Simulation summary

Ge2H2Cl4 (P21/c) | evGW0@r2SCAN | calculated direct band gap 7.375 eV
HgGaCl4 (P-1), -2.4% strain applied along the [100] axis | rev-vdW-DF2 | strain-induced change in total energy 1.089 meV atom⁻¹ | uniaxial stress (tension positive) -0.432 GPa
CaTiAs2O8 (C2/m) | MACE-MPA-0 (machine-learned potential) (remark: without LO-TO splitting) | highest-frequency Γ mode without LO–TO splitting 892 1/cm
In2STe2 (P2/m) | rev-vdW-DF2 | ΔE_f -0.34 eV per atom